First-principles data

DFT-HSE06 gives the (100) In3Ga2Te3Se2 surface (I4/mmm) (4.2 Å thick layer) a calculated band gap Eg of 0.00 eV. HISS gives a Cr substitutional on Ni (Cr_Ni) in spinel Ni2GeO4 (1-in-8 replacement) (remark: doubtful) a calculated widest band gap in the vicinity of the Fermi level of 1.504 eV.